Calculated properties

formula & case & theory & remark & result \\
\hline
V_O + H near the interface of a-Al2O3 on a-InGaZn4O7 & distance from interface 2 into the amorphous InGaZn4O7: 0.2 Å & r2SCAN meta-GGA & one site in one model; the passivant doesn't stay bonded at the defect; this method missed its lab check & r(O-H) at charge +3 0.968 angstrom; harmonic O-H stretch wavenumber, charge state +3 3710 cm-1; anharmonically corrected O-H stretching frequency, q = +3 3537 cm-1; O-D stretch frequency in the harmonic approximation, charge state +3 2701 cm-1; anharmonically corrected O-D stretch wavenumber for charge state +3 2608 cm-1 \\
an O vacancy with added H near the interface of amorphous SiO2 on amorphous InGaZnO4 (model 2) & 1.8 Å into the amorphous SiO2 from interface 2 & r2SCAN meta-GGA & one site in one model; the passivant doesn't stay bonded at the defect; its depth differs with its charge; this method missed its lab check & r(O-H) at charge +3 0.983 angstrom; harmonic O-H stretch wavenumber, charge state +3 3388 cm-1; anharmonically corrected O-H stretching frequency, q = +3 3118 cm-1; O-D stretch frequency in the harmonic approximation, charge state +3 2467 cm-1; anharmonically corrected O-D stretch wavenumber for charge state +3 2325 cm-1 \\
near-interfacial V_O defect containing 2 added H atoms, a-HfO2 on a-In2O3 & distance from interface 1 into the amorphous HfO2: 2.0 Å & r2SCAN meta-GGA & one site in one model; the passivant doesn't stay bonded at the defect; this method missed its lab check & r(O-H) at charge +4 1.026 angstrom; harmonic O-H stretch wavenumber, charge state +4 2472 cm-1; O-D stretch frequency in the harmonic approximation, charge state +4 1799 cm-1; anharmonically corrected O-D stretch wavenumber for charge state +4 1369 cm-1 \\
near-interfacial V_O defect containing 2 added H atoms, a-HfO2 on a-In3GaZn2O8 & distance from interface 1 into the amorphous In3GaZn2O8: 2.9 Å & r2SCAN meta-GGA & one site in one model; the passivant doesn't stay bonded at the defect; this method missed its lab check & r(O-H) at charge +4 0.994 angstrom; harmonic O-H stretch wavenumber, charge state +4 3190 cm-1; anharmonically corrected O-H stretching frequency, q = +4 2838 cm-1; O-D stretch frequency in the harmonic approximation, charge state +4 2322 cm-1; anharmonically corrected O-D stretch wavenumber for charge state +4 2140 cm-1 \\